Computed values

[HSE06+D3] fcc argon (No. 225), +1.6% biaxial strain in the (111) plane: calculated direct gap Eg,dir = 10.16 eV, energy difference ΔE with respect to the unstrained lattice = -0.424 meV per atom, average in-plane stress (tensile positive) = 0.068 GPa [expt.: unstrained Ar (solid, Fm-3m): band gap = 14.16 eV]
[vdW-DF2] InSb₄Te₇ (No. 164): DOS within ~0.4 eV of EF = 0.256 states/eV per atom
[rev-vdW-DF2] Sn₅S₃Se₆Te (No. 156): E_f = -0.34 eV/atom
[DFT (PBEsol)] La₆C₂BiSb (No. 225): incompressibility = 68 GPa
[HSE06 hybrid DFT] CaTiSeO6 (P-31c): calculated band gap = 3.88 eV
[DFT (PBEsol)] YMn2Co2 (I4/mmm), +1% biaxial strain in the (110) plane (remark: doubtful): mean atomic volume = 14.7 Å^3/atom
[HSE06 hybrid DFT] MgZn₄STe₄ (No. 119), +4.5% uniaxial strain along [110]: unit-cell parameter a = 4.349 Å, c lattice constant = 29.86 Å, D_calc = 4.878 g cm⁻³, average nearest-neighbour interatomic distance = 2.612 Å, shortest Zn–neighbor distance in the first coordination shell = 2.467 Å, maximum first-shell Zn–neighbour separation r_max = 2.664 Å
[DFT-LDA] SnBi₂ZrO₆ (No. 146): calculated direct gap Eg,dir = 1.930 eV
[PET-OMat-S (machine-learned potential)] delta-Ni₂Al₃ (No. 164): E_f = -0.61 eV/atom [expt.: formation enthalpy = -282.6 kJ/mol (δ)]
[HSE06 hybrid DFT] CdScSbS (R3m): calculated band gap = 1.08 eV
[DFT (PBEsol)] Mg₂Pb₃SnS₆ (No. 156): mean atomic volume = 22.6 Å^3/atom
[r²SCAN+D3(BJ)] tetraphosphorus nonasulfide (P₄S₉) (No. 14), -2% uniaxial strain along [100]: calculated band gap = 2.80 eV
[DFT (PBEsol)] Lu₂AlNbO₇ (No. 8), +1.6% biaxial strain in the (001) plane, other dimensions held: energy difference ΔE with respect to the unstrained lattice = 6.242 meV per atom, average in-plane stress (tensile positive) = 4.712 GPa
[r²SCAN+rVV10] As2Ga2S3Te3 (R3m), +1% biaxial strain in the (0001) plane: energy difference ΔE with respect to the unstrained lattice = 1.322 meV per atom, average in-plane stress (tensile positive) = 1.004 GPa
[r2SCAN meta-GGA] La₂ScLuO₆ (No. 6), on the lattice of La2YLuO6 (remark: doubtful): harmonic mean of the directional hole effective masses = 3.154 m_0
[r2SCAN meta-GGA] Sr2Ti3O8 (C2/m): E_f = -3.42 eV/atom